Calculated properties

wurtzite Al₀.₇₅Sc₀.₂₅N with 8.33% Zn on the cation sublattice and 8.33% O on the anion sublattice, stress-free, one quasi-random Al32Sc12Zn4N44O4 cell, single domain
functional: r²SCAN
remark: not checked against measurements
second-order elastic constant C11: 312 GPa
second-order elastic constant C12: 142 GPa
second-order elastic constant C13: 124 GPa
second-order elastic constant C33: 235 GPa
second-order elastic constant C44: 98 GPa

wurtzite Al₀.₆₇Sc₀.₃₃N doped with Zn on 6.25% of cation sites and charge-compensated by vacancies on 2.08% of the N sites, stress-free, one quasi-random Al29Sc16Zn3N47 cell, single domain
functional: r²SCAN
remark: not checked against measurements
second-order elastic constant C11: 286 GPa
second-order elastic constant C12: 138 GPa
second-order elastic constant C13: 123 GPa
second-order elastic constant C33: 200 GPa
second-order elastic constant C44: 90 GPa

wurtzite GaN with Lu on 16.7% of the cation sites, (0001) film at +2% biaxial strain, one quasi-random Ga40Lu8N48 cell, single domain
functional: r²SCAN
remark: not checked against measurements
second-order elastic constant C11: 275 GPa
second-order elastic constant C12: 110 GPa
second-order elastic constant C13: 103 GPa
second-order elastic constant C33: 260 GPa
second-order elastic constant C44: 88 GPa

polar orthorhombic (Pca21) ZrO2 with Gd on 12.5% of the cation sites, Ti on 6.25% of the cation sites and compensating vacancies on 3.12% of the O sites, stress-free, one quasi-random Zr26Gd4Ti2O62 cell, single domain, axis 1 the long one and 3 along the polarization as counted from fluorite
functional: r2SCAN+rVV10
remark: not checked against measurements; the polar phase is strongly distorted
second-order elastic constant C11: 340 GPa
second-order elastic constant C22: 377 GPa
second-order elastic constant C33: 370 GPa
second-order elastic constant C23: 127 GPa
second-order elastic constant C13: 108 GPa
second-order elastic constant C12: 139 GPa

wurtzite AlN with 12.5% Be and 12.5% Ge on the cation sublattice, stress-free, one quasi-random Al36Be6Ge6N48 cell, single domain
functional: HSE06
remark: not checked against measurements
second-order elastic constant C11: 399 GPa
second-order elastic constant C12: 133 GPa
second-order elastic constant C13: 104 GPa
second-order elastic constant C33: 375 GPa
second-order elastic constant C44: 119 GPa

wurtzite-type AlN with La substituting 16.7% of the cations in c-axis-oriented columns, stress-free, Al40La8N48 cell, single domain
functional: HSE06
remark: not checked against measurements
second-order elastic constant C11: 292 GPa
second-order elastic constant C12: 131 GPa
second-order elastic constant C13: 96 GPa
second-order elastic constant C33: 363 GPa
second-order elastic constant C44: 84 GPa

wurtzite-type Al₀.₇₅Sc₀.₂₅N with indium substituted on 2.08% of the cation sites, stress-free, one quasi-random Al35Sc12InN48 cell, single domain
functional: HSE06
remark: not checked against measurements
second-order elastic constant C11: 330 GPa
second-order elastic constant C12: 146 GPa
second-order elastic constant C13: 128 GPa
second-order elastic constant C33: 251 GPa
second-order elastic constant C44: 105 GPa

wurtzite GaN with 25% Sr and 25% Zr on the cation sublattice, stress-free, one quasi-random Ga24Sr12Zr12N48 cell, single domain
functional: LDA
remark: not checked against measurements
second-order elastic constant C11: 180 GPa
second-order elastic constant C12: 107 GPa
second-order elastic constant C13: 90 GPa
second-order elastic constant C33: 155 GPa
second-order elastic constant C44: 51 GPa

polar o-ZrO₂ with 3.12% of the cations replaced by Si, stress-free, one quasi-random Zr31SiO64 cell, single domain, axis 1 the long one and 3 along the polarization as counted from fluorite
functional: LDA
remark: not checked against measurements
second-order elastic constant C11: 367 GPa
second-order elastic constant C22: 380 GPa
second-order elastic constant C33: 375 GPa
second-order elastic constant C23: 134 GPa
second-order elastic constant C13: 122 GPa
second-order elastic constant C12: 147 GPa

wurtzite AlN with Mg on 4.17% of the cation sites and Hf on 4.17% of the cation sites, stress-free, one quasi-random Al44Mg2Hf2N48 cell, single domain
functional: PBEsol
remark: not checked against measurements
second-order elastic constant C11: 354 GPa
second-order elastic constant C12: 137 GPa
second-order elastic constant C13: 113 GPa
second-order elastic constant C33: 314 GPa
second-order elastic constant C44: 105 GPa

polar o-ZrO₂ with 6.25% of the cations replaced by Ti, (111) film at -3% biaxial strain, one quasi-random Zr30Ti2O64 cell, single domain, axis 1 the long one and 3 along the polarization as counted from fluorite
functional: r²SCAN
remark: not checked against measurements
second-order elastic constant C11: 417 GPa
second-order elastic constant C22: 395 GPa
second-order elastic constant C33: 368 GPa
second-order elastic constant C23: 127 GPa
second-order elastic constant C13: 126 GPa
second-order elastic constant C12: 172 GPa

Pca2₁ ZrO₂ with 6.25% Sr on cation sites, compensated by vacancies on 3.12% of O sites, (001) film at 0% biaxial strain, one quasi-random Zr30Sr2O62 cell, single domain, axis 1 the long one and 3 along the polarization as counted from fluorite
functional: PBEsol
remark: not checked against measurements
second-order elastic constant C11: 327 GPa
second-order elastic constant C22: 327 GPa
second-order elastic constant C33: 332 GPa
second-order elastic constant C23: 112 GPa
second-order elastic constant C13: 108 GPa
second-order elastic constant C12: 132 GPa